DFT results

r2SCAN+rVV10 predicts that LiGa2IBr6 in P21, #4 has a formation energy of -1.01 eV per atom.
DFT (r2SCAN) predicts that Ba4B2ON4 in Cmce, #64 has a formation energy of -1.50 eV per atom.
r2SCAN+U gives YCdO2Cl in P3m1, #156 a formation energy of -2.56 eV per atom.
In experiments on LiHSO4 (P21/c), the formation enthalpy is -1143 kJ/mol. DFT-PBE gives LiHSO4 in P21, #4 a formation energy of -1.52 eV per atom.